| Compound | Symmetry | System | Theory | Remark | Result |
|---|---|---|---|---|---|
| WO3 with an amorphous structure | - | one Ar atom, lowest-energy interstitial site of one cell, centre 3.2 Å from the nearest pristine host atom, shortest contact with the host Ar···O 3.26 Å, static configuration | r2SCAN+rVV10 | a learned potential made the glass; bonds of the glass change; its cells are open ones, with large voids; counted from a lower form of the glass | Bader charge on Ar 0.00 e; maximum host-atom displacement 0.47 Å; strain energy stored in the glass 0.00 eV |
| Hf2Si2O5N2 with an amorphous structure | - | one Ar atom, lowest-energy interstitial site of one cell, centre 2.68 Å from the nearest pristine host atom, shortest contact with the host Ar···O 2.84 Å, static configuration | r2SCAN+rVV10 | a learned potential made the glass | Bader charge on Ar -0.01 e; maximum host-atom displacement 0.18 Å; strain energy stored in the glass 0.07 eV |
| cubic Pd | Fm-3m, #225 | vacancy-trapped argon, Ar coordinated by 12 Pd | r²SCAN | run without spin, though r2SCAN would give the crystal moments | Bader charge on Ar -0.07 e; V_Bader(Ar) 14.7 Å^3 |
| TiAlN2 | I41/amd | Ar migration by the interstitial mechanism, at rest Ar takes a site of N and pushes that atom out, at the highest saddle for diffusion in three dimensions, Ar next to 2 Al and 4 N and 2 Ti, host N displaced off the lattice sites | r²SCAN | - | Bader charge on Ar -0.34 e; V_Bader(Ar) 12.7 Å^3 |
| cubic Co | Fm-3m, #225 | Ar interstitial defect (Ar_i), FM, another low-lying configuration, Ar replaces one Co and ejects it, 13-fold Co coordination of Ar, host Co off-lattice, 0.08 Å from the nearest perfect-lattice Co site | RPBE | - | Bader charge on Ar -0.18 e; V_Bader(Ar) 14.2 Å^3; Ar magnetic moment 0.04 μB; total magnetic moment difference M_defect − M_perfect -1.5 μB |